PBEsol on r²SCAN geometries gives rhenium diffusion by exchange with a vacancy in rhodium silicide (Pnma) (on Rh's site, paired with a vacancy of Rh, axes b < a < c, rich limits set by the pure elements or spontaneous vacancies, ignoring other compounds) (remark: the same calculation in r2SCAN missed its lab check; diffusion in real samples may be far faster) an activation energy of diffusion with equilibrium vacancies (Rh-rich) of 5.65 eV and an activation energy of diffusion with equilibrium vacancies (Si-rich) of 3.88 eV.

rev-vdW-DF2 gives the bond-breaking step that turns adsorbed CH$_3$C(CH)C(CH$_2$)CH$_3$ into adsorbed CH$_3$C(CH)C(CH)CH$_3$ plus hydrogen adatom on Al/Ru-terminated RuAl(110) a C-H distance in the transition state (breaking bond) of 1.62 Å, a magnitude of the transition state's imaginary frequency (rigid slab) of 832 cm-1, a net Bader charge on the adsorbate in the transition state of -1.15 e and a zero-point correction to the forward barrier of -0.15 eV.

hybrid DFT (HSE06) predicts that the Ni$_{\mathrm{Ge}}$ defect in cristobalite-like germanium diselenide (I$\bar{4}$2d) has a distance from the Ni atom to its nearest neighbour, Se (charge +1) of 2.36 Å, a displacement of the Ni atom from the lattice site (charge +1) of 0.73 Å, a distance from the Ni atom to its nearest neighbour, Se (charge 0) of 2.28 Å, a displacement of the Ni atom from the lattice site (charge 0) of 0.04 Å, a distance from the Ni atom to its nearest neighbour, Se (charge -1) of 2.32 Å and a displacement of the Ni atom from the lattice site (charge -1) of 0.01 Å.

ωB97M-V//ωB97X-D3(BJ) predicts that the gas-phase protolysis Cu(hfac)(cod) + HCl → Cu(cod)Cl + Hhfac (Hhfac: hexafluoroacetylacetone (enol), cod: 1,5-cyclooctadiene, hfac: hexafluoroacetylacetonate) (remark: this method missed its lab check on transition metals' reaction enthalpies) has a reaction enthalpy at 298 K of 21.2 kJ/mol, a Gibbs energy of reaction at 100 °C and 1 bar of 1.2 kJ/mol, a Gibbs energy of reaction at 200 °C and 1 bar of -4.4 kJ/mol, a Gibbs energy of reaction at 300 °C and 1 bar of -9.9 kJ/mol and a Gibbs energy of reaction at 400 °C and 1 bar of -15.3 kJ/mol.

HSE06+D3(BJ)//r²SCAN+rVV10 gives a 2-atom Mg cluster on monolayer 1T-HfS2 (lowest form found, unreacted with the surface) (remark: the same calculation in r2SCAN+rVV10 missed its lab check; the program warned about an electronic state) a binding energy per atom against isolated adatoms (positive if bound) of -0.06 eV, an energy to detach one atom as an isolated adatom of -0.11 eV and a binding energy per atom against free atoms (positive if bound) of 1.23 eV.

r²SCAN+rVV10 gives the band of the rock of SiH2 bonded to Ge and Si (mixed with the rock of SiH3 bonded to Si; one mode per cell) at the reacting site after the step Si2H6(g) → Si2H5* + H* (at two bonded surface atoms (bare Ge and bare Ge)) on otherwise H-saturated Ge(110) surface (1.4 nm² cell) (remark: not checked against measurements; the product may have lower forms; less sure, as it couples to atoms that were held) an infrared intensity (per cell, field normal to the surface) of 0.4 km/mol.

r²SCAN molecular dynamics gives the recoil ejection of F from the surface of AlN(0001), with NH2 on three in four of the top Al atoms and NH3 on the rest, then modified (NH2 replaced by F: 1.0 per nm²) (kick along the outward normal to the F atom, which has 1 F-Al bond to the surface and lies 0.80 Å below the highest atom, 1.00 nm² cell at 0 K, one trajectory after a recoil of 9.106 eV) a kinetic energy of the F along the normal (at 47.51 fs) of 3.63 eV and a kinetic energy of the F along the normal (at 54.99 fs) of 3.35 eV.

r²SCAN with semicore states predicts that an O atom (bonded to 2 Ga at 1.79 to 1.84 Å) in a-Ga$_2$O$_3$ (defect-free, quenched sample 6) (remark: such values missed their lab check; a learned potential made the glass) has a quadrupole coupling C_Q of ¹⁷O of -5.96 MHz.

LAK on r²SCAN geometries gives an O atom (neighbours Zn at 1.91 Å (which has 4 O), Zn at 2.00 Å (4 O), In at 2.15 Å (5 O), In at 2.27 Å (4 O); 2.49 Å from the defect) at an O vacancy with one H 3.9 Å away (charge 0; as H on metal; the missing O was bonded to 1 In and 3 Zn; the metals nearest to the vacant site are In at 1.9 Å, Zn at 1.9 Å, In at 2.4 Å, In at 2.6 Å and Zn at 3.2 Å) in amorphous In-Zn oxide (In:Zn = 1:2) (remark: a learned potential made the glass; it may ionize in a larger cell; this form is never the stable one in HSE06) a net s spin on the atom (in its PAW sphere) of 0.007 electrons and a net p spin on the atom (in its PAW sphere) of 0.070 electrons.

DFT (r2SCAN) predicts that a free-standing (010) slab, 1.24 nm thick, of titanium disilicide (Fddd) (with a the shortest axis and c the longest, 18 atomic layers, both faces Si-terminated and cut 0.72 Å above the next Ti layer, with 4.9 F atoms/nm² adsorbed in an ordered layer on the top face) has a density of states at the Fermi level (per atom of the conductor) of 0.387 states/(eV atom).

binary-encounter-Bethe (BEB) theory on G0W0 levels//ωB97X-D3(BJ) predicts that gaseous AuCl(CO) (name: carbonylchlorogold) (remark: not checked against measurements) has a peak total electron-impact ionization cross section of 12.3 Å² and an electron energy at the peak of the ionization cross section of 78 eV.

r²SCAN with half a core hole predicts that a hydroxyl's O at interstitial H (charge +1) in amorphous InGaZnO_x (In/Ga/Zn molar ratio 3/1/2) (remark: such values missed their lab check; a learned potential made the glass; some sites aren't minima in HSE06; some sites include a lasting rearrangement of the glass) has an onset of the O K-edge absorption (where the cross-section reaches 0.25 Mb, with 1 eV broadening, calibrated to ZnO's measured peak, mean over the 6 sites where it's bonded to 3 In) of 533.10 eV, a centroid of the O K-edge absorption (over 528 to 548 eV, with 1 eV broadening, calibrated to ZnO's measured peak, mean over 29 sites) of 539.98 eV, a centroid of the O K-edge absorption (over 528 to 548 eV, with 1 eV broadening, calibrated to ZnO's measured peak, lowest of 29 sites) of 539.21 eV, a centroid of the O K-edge absorption (over 528 to 548 eV, with 1 eV broadening, calibrated to ZnO's measured peak, highest of 29 sites) of 540.86 eV, a scatter (1σ) of the centroid of the O K-edge absorption (over 29 sites) of 0.32 eV and a centroid of the O K-edge absorption (over 528 to 548 eV, with 1 eV broadening, calibrated to ZnO's measured peak, mean over the 3 sites where it's bonded to 2 In) of 539.87 eV.

r²SCAN+rVV10 predicts that the reaction Hf-O + H2S → Hf-SH + H-O of one molecule with one Hf-O bond in amorphous HfSiO4 (at one 1.97 Å bond picked for a low product, with the attacked Hf bonded to 6 O, and the leaving O to 2 Hf at an angle of 107° to the bond, with the molecule beside it, before it reacts) (remark: a learned potential made the glass; other bonds change too) has a Bader charge of the attacked Hf of 2.64 e, a Bader charge of the leaving O of -1.20 e, a Bader charge of the molecule's S of -0.27 e and a Bader charge of the transferred H of 0.06 e.

DD-PBE0 on HSE06 geometries predicts that a V$_{\mathrm{O}}$-Ag$_{\mathrm{Zn}}$ pair in wurtzite zinc(II) oxide (charge +2, spin 1/2, about Cs symmetry, nucleus: O with 3 Zn at 1.98 to 2.01 Å and 1 Ag at 2.13 Å, 2.13 Å from the atom with the most spin) has an isotropic ¹⁷O hyperfine coupling a of -55.8 MHz, an axial ¹⁷O hyperfine coupling b (A∥ = a + 2b) of -42.4 MHz, a quadrupole coupling eQVzz/h of ¹⁷O of -4.90 MHz and a net spin on the atom (in its Voronoi cell) of 0.255 electrons.

LAK on r²SCAN geometries predicts that an O atom (bonded to 2 In and 2 Ga at 1.92 to 2.26 Å) in amorphous InGaZnO_x (In/Ga/Zn molar ratio 2/3/1) (defect-free, quenched sample 7) (remark: such values missed their lab check; a learned potential made the glass) has a quadrupole coupling C_Q of ¹⁷O of -1.18 MHz.

DFT (r2SCAN) gives an In atom (bonded to 5 O; to 6 O without the defect; 2.51 Å from the defect) at an O vacancy (charge +2; the missing O was bonded to 4 In; nearest metals In at 2.5 Å, In at 2.6 Å, In at 2.7 Å, In at 2.8 Å and Ga at 2.9 Å) in amorphous In-Ga mixed oxide with a molar In-to-Ga ratio of 3:1 (remark: not checked against measurements; a learned potential made the glass; without the cell's charged background, about 0.2 eV higher per unit of positive charge; with the core hole its sign may differ) an initial-state In 1s binding-energy shift (relative to its element's mean in the defect-free film) of 0.16 eV and an initial-state In 1s binding-energy shift (relative to the same atom without the defect) of 0.31 eV.